{"compound": "isolated slab of 7 cation layers cleaved from bulk α-Al2O3 (corundum, R-3c) along the (0001) plane", "system": "bare (2×2) cell, 1 In_Al per 78 Å², dopants in the cation layer beneath the outermost one, indexed on a 4.8 × 4.8 × 13.0 Å cell", "method": "r2SCAN+rVV10", "remark": "not checked against measurements", "mean effective coordination number of In": 6.0, "mean bond length of In [Å]": 2.094, "mean Bader charge of In [e]": 1.97, "mean change in the bond vectors far from the dopants [Å]": 0.00}